DFT results

r²SCAN+rVV10 predicts that the reaction O-H* + WF6 → O-WF5* + HF (first ligand exchange) on α-cristobalite SiO2(101) with 4.9 single Si-OH groups per nm² (lateral cell area of 1.63 nm²) (remark: this method missed its lab check on barriers) has a surface reaction barrier from the adsorbed reactant, E_act of 0.71 eV, a TS energy vs. separated reactants of 0.35 eV, a backward barrier from the adsorbed products of 0.74 eV and an E_a,overall incl. desorption (largest energy increase from any state to a later one) of 0.71 eV.
ωB97M-V//r²SCAN+rVV10 with a CCSD(T) cluster correction predicts that the etch step (*Si)2(*SiH)Si(OH) + HCl(g) → (*Si)(*SiH)SiCl(OH) + *SiH (HCl breaking the Si-Si back bond) on Si(100)-(2×1), with one OH and one H on each dimer, and every OH on the same side of the row (1.18 nm² cell) (remark: r2SCAN+rVV10 missed its lab check on barriers; a lower path may exist) has a forward activation barrier starting from the adsorbed reactant of 2.44 eV, an E_TS relative to the separated reactants of 2.00 eV and a transition-state energy relative to the final state, E_TS − E_FS of 2.44 eV.